Within PET-OMAD-S (machine-learned potential), Mg₄TeO₇ (space group R3, No. 146) (remark: doubtful: the cell and its end members may not have kept one structure) is found to have a formation energy referenced to the Pa3̄ phases of MgO₂ and MgTe₂ of 238.9 meV per atom. Within DFT-HSE06, Ta₃Cr₂ (space group R3̄m, No. 166) is found to have a lowest q = 0 optical phonon frequency ν_opt (minus sign if imaginary) of 147.0 cm-1.